DFT results

r2SCAN predicts that a neutral Pd vacancy (site 1 of 3) in Sr2Pd4SnSb3 (space group P-4m2) (30-atom cell) has a mean outward displacement of first-shell atoms from the defect site of -0.012 Å and a largest displacement magnitude among host-lattice atoms of 0.064 Å.

HISS gives Ta3WS6Te2 (space group #1) a mean density of states in a window of roughly ±0.4 eV centred on E_F of 0.375 states/eV per atom.

PBEsol gives the (0 0 1) face of SrCu2In5 (space group #12) (film 8.1 angstroms in thickness) a mean density of states in a window of roughly ±0.2 eV centred on E_F of 0.444 states/eV per atom.

PBEsol gives the neutral O vacancy (6-fold site) in orthorhombic La2CoO4 (space group #64) (28-atom simulation cell, with respect to the elemental phases) a formation enthalpy of 3.74 eV.

r2SCAN predicts that a neutral Al-on-C antisite (next to 6 Ti) in Ti3WAl2C2 (space group #156) (calculated in a cell of 32 atoms) has a mean outward displacement of first-shell atoms from the defect site of 0.243 Å and a largest displacement magnitude among host-lattice atoms of 0.256 Å.

r2SCAN gives the (0 0 1) face of MgFe4Sn6 (space group #121) (film 9.5 angstroms in thickness) an average nearest-neighbour interatomic distance of 2.619 Å, a film thickness (nucleus to nucleus) of 9.475 Å and a shortest interatomic distance of 2.396 Å.

LDA predicts that S substituting for Se (site 2 of 3) in Pb6Se5Te (space group Pmmm) (1 in 20) has a calculated occupied-unoccupied gap of 0.108 eV.

HSE06 predicts that a Hf substitutional on W (site 2 of 2) in W4Mo3C7 (space group #187) (8.33% Hf substitution) has a mean density of states in a window of roughly ±0.4 eV centred on E_F of 0.173 states/eV per atom.

r2SCAN gives a neutral C-on-B antisite in CaPt2B2C (space group #139) (30-atom simulation cell, with respect to the elemental phases) a formation enthalpy of 2.13 eV.

HSE06 predicts that the (1 1 0) face of Ca4Al2N (space group #141) (film 8.5 angstroms in thickness) (remark: doubtful: it includes the strain energy of another functional's geometry) has a specific surface energy of 0.93 J/m^2.

r²SCAN-L predicts that a Re substitutional on Ru (next to 5 As and 1 P) in Ru2As3P (space group #6) (1 of 8 replaced) (remark: doubtful: it includes the strain energy of another functional's geometry) has a substitution energy of 1.23 eV.

optB88-vdW predicts that a Lu substitutional on In in chalcopyrite AgInTe2 (1 of 8 replaced) has a substitution energy of -1.73 eV.

BLYP predicts that PtAgCuAl3 (space group #25) has a mean density of states in a window of roughly ±0.4 eV centred on E_F of 0.395 states/eV per atom.

r²SCAN+D3(BJ) gives a neutral Se vacancy (site 2 of 9) in Hf4TaSSe9 (space group P1) (30-atom cell) a mean outward displacement of first-shell atoms from the defect site of 0.307 Å and a largest displacement magnitude among host-lattice atoms of 0.394 Å.

PET-MAD-S 1.6 (machine-learned potential) gives InAu3Sn (space group #59) an E_form of -0.12 eV atom⁻¹.

PBEsol predicts that Ru2FeAl (space group #166) has a cell length a of 4.173 Å and a c of 10.22 Å.